Simulation summary

MACE-MPA-0 (machine-learned potential) run on RuCu3Al4 [P4/mmm], Ga-on-Al substitution, 1 in every 16 substituted finished: ΔE_sub = 0.5 eV
DFT (PBEsol) run on Ba5Sn2Bi [Fmmm], P-on-Bi substitution, 1 in every 4 substituted finished: ΔE_sub = 0.6 eV
HSE06 hybrid DFT run on Ca3Ag2Ge4 [C2/m], Ga-on-Ge substitution (3-fold site), 1 in every 12 substituted finished: ΔE_sub = 0.0 eV
rev-vdW-DF2 run on RuRh5Al6 [Immm], Ga-on-Al substitution (next to 6 Rh and 2 Ru), 1 in every 12 substituted (remark: doubtful: it includes the strain energy of another functional's geometry) finished: ΔE_sub = 0.8 eV
r2SCAN meta-GGA run on Sc6PTe3Se2 [C2/m], Y-on-Sc substitution (site 2 of 2), 1 in every 18 substituted finished: ΔE_sub = -0.3 eV
DFT (PBEsol) run on NdCoSi3 [I4mm], Gd substituting for Nd, 1 in 5 finished: ΔE_sub = 0.0 eV
HSE06 hybrid DFT run on TiCoPtAl [I-4m2], Hf-on-Ti substitution, 1 in every 8 substituted finished: ΔE_sub = 0.3 eV
HSE06+D3(BJ) run on TaSe2 [P-6m2], Sr substituting for Ta (site 3 of 3), 1 in 16 (remark: doubtful: the cells may differ in a second way, such as a distortion that only some of them made, so their differences needn't come from the stated change) finished: ΔE_sub = 2.0 eV
DFT (PBEsol) run on α-ThSi2-type calcium disilicide, Sr-on-Ca substitution, 1 in every 18 substituted finished: ΔE_sub = 0.0 eV
HSE06 hybrid DFT run on reidite (zirconium silicate) [I41/a], S-on-O substitution, 1 in every 16 substituted finished: ΔE_sub = 5.5 eV
SevenNet-l3i5 (machine-learned potential) run on CaB12Sn [Fm-3m], Al-on-B substitution, 1 in every 48 substituted finished: ΔE_sub = 1.9 eV
DFT-LDA run on CdZn5S2Se4 [P3m1], Cl-on-Se substitution (site 1 of 4), 1 in every 12 substituted (remark: doubtful: it includes the strain energy of another functional's geometry) finished: ΔE_sub = 1.0 eV
r2SCAN meta-GGA run on Cr7Se8 [C2/m], S-on-Se substitution (site 1 of 3), 1 in every 16 substituted (remark: doubtful: it includes the strain energy of another functional's geometry) finished: ΔE_sub = 0.4 eV
PET-OMat-S (machine-learned potential) run on HfMoPt4Si6 [Pm], Ga-on-Si substitution (next to 2 Hf, 2 Mo and 2 Pt), 1 in every 12 substituted finished: ΔE_sub = 0.6 eV
PET-OMat-S (machine-learned potential) run on BaHfAs2O8 [P-3], Ge-on-As substitution, 1 in every 6 substituted finished: ΔE_sub = 0.4 eV
SevenNet-l3i5 (machine-learned potential) run on M-type gadolinium tantalate, Hf-on-Gd substitution, 1 in every 4 substituted finished: ΔE_sub = 1.7 eV
PET-OMat-S+D3(BJ) (machine-learned potential) run on CdI2-type SiS2 [P-3m1], V substituting for Si, 1 in 9 finished: ΔE_sub = 0.0 eV
rev-vdW-DF2 run on ordered PtSe1.2Te0.8 [P3m1], Cl-on-Se substitution (site 4 of 6), 1 in every 18 substituted (remark: doubtful: it includes the strain energy of another functional's geometry) finished: ΔE_sub = 0.1 eV
r²SCAN+SOC run on TiMo4 [R-3m], Sc-on-Ti substitution, 1 in every 7 substituted (remark: doubtful: it includes the strain energy of another functional's geometry) finished: ΔE_sub = 0.9 eV
r2SCAN meta-GGA run on Ba4Ru3O10 [Cmce], N-on-O substitution (site 1 of 4), 1 in every 20 substituted finished: ΔE_sub = 2.5 eV
HSE06 hybrid DFT run on A15 Mo3Al [Pm-3n], Pb substituting for Mo, 1 in 24 finished: ΔE_sub = 4.0 eV
r2SCAN meta-GGA run on MgCrPd6 [Pmmm], vanadium-on-Cr substitution, 1 in every 4 substituted finished: ΔE_sub = -0.6 eV
DFT-LDA run on MgPb7Se8 [P-1], Sn-on-Pb substitution (site 3 of 4), 1 in every 14 substituted (remark: doubtful: it includes the strain energy of another functional's geometry) finished: ΔE_sub = 0.2 eV
r2SCAN meta-GGA run on La4HfAs5 [I4], P-on-As substitution (next to 2 Hf and 4 La), 1 in every 15 substituted finished: ΔE_sub = -0.1 eV
r2SCAN meta-GGA run on NiAs-type scandium monotelluride, Hf-on-Sc substitution, 1 in every 24 substituted finished: ΔE_sub = 1.8 eV
DFT (PBEsol) run on Y2VO5 [C2/c], Cr-on-vanadium substitution, 1 in every 4 substituted finished: ΔE_sub = 1.5 eV
AM05 run on perovskite strontium hafnium sulfide, Pb-on-Sr substitution, 1 in every 8 substituted (remark: doubtful: it includes the strain energy of another functional's geometry) finished: ΔE_sub = 3.7 eV
DFT (PBEsol) run on In5AlP6 [Pmm2], Hg-on-In substitution (site 2 of 3), 1 in every 10 substituted finished: ΔE_sub = 1.4 eV
r2SCAN meta-GGA run on β-beryllium oxide, Br-on-O substitution, 1 in every 32 substituted finished: ΔE_sub = 12.2 eV
MACE-MPA-0 (machine-learned potential) run on Fe13Ge3 [Pm-3m], Cu-on-Ge substitution, 1 in every 6 substituted finished: ΔE_sub = 1.1 eV
HSE06+D3(BJ) run on Hf2TaS4Te2 [P3m1], Sb-on-Te substitution (next to 3 Ta), 1 in every 8 substituted (remark: doubtful) finished: ΔE_sub = 0.9 eV
r2SCAN meta-GGA run on Hf4Bi2SbP [P-3m1], Ag-on-Sb substitution, 1 in every 4 substituted (remark: doubtful) finished: ΔE_sub = 2.0 eV